DFT results

Calculations on Cs2PoBr5Cl in I4mm with DFT-HSE06 (remark: doubtful: it includes the strain energy of another functional's geometry) yield an energy of mixing from Cs2PoBr6 and Cs2PoCl6 in the Fm-3m structure of 1.740 meV/atom.
With r2SCAN+rVV10, we obtain for Cs2PoBr2Cl4 in I4/mmm (remark: doubtful: it includes the strain energy of another functional's geometry) an energy of mixing from Cs2PoBr6 and Cs2PoCl6 in the Fm-3m structure of 3.365 meV/atom.